Calculated properties

RPBE ΔSCF on r²SCAN+rVV10 geometries predicts that a surface Ru atom (bonded to 9 Ru, and to O of the adsorbate; 0.1 Å above the adsorbate-free surface's top heavy atom; one of 5 alike) beside reacted O3 (split into 3 × O (on Ru)) on clean Ru(0001) (areal coverage of 0.99 per square nanometer) (remark: other products may be lower) has a core-level Ru 3d5/2 binding energy (from the Fermi level, calibrated to one measured line) of 279.95 eV and a core-level Ru 3d5/2 binding-energy shift (relative to the substrate's own line) of -0.04 eV.